Calculated properties

Calculations on the etch step (*O)3SiF + HF(g) → (*O)2SiF2 + *OH (HF breaking the Si-O back bond, with a neighbouring group of the surface as the proton's relay) on α-cristobalite SiO₂(101) at 4.9 NH₂/nm² (1.63 nm² surface cell) with r2SCAN+rVV10 (remark: the surface is metastable, as it has a lower form) yield a HOMO level of the slab before the etch step (E_vac = 0) of -5.86 eV, a slab LUMO energy vs. vacuum before the reaction step of -0.60 eV and a change in outward dipole moment per cell from the initial surface to the adsorbed products of -0.08 e Å.